{"formula": "monoclinic HfO2", "sg": "P21/c", "case": "Nb on Hf's site next to Sn on Hf's site, charge 0, spin 1/2, about C1 symmetry, nucleus: Hf with 7 O at 2.03 to 2.25 Å, 3.28 Å from the atom with the most spin", "xc": "DFT-HSE06", "remark": "hardly checked against measurements for such a metal; the isotropic part lacks core polarization", "Hf-177 isotropic HFCC [MHz]": 6.77, "¹⁷⁷Hf dipolar HFC A_dip (A∥ = A_iso + 2A_dip) [MHz]": 0.31}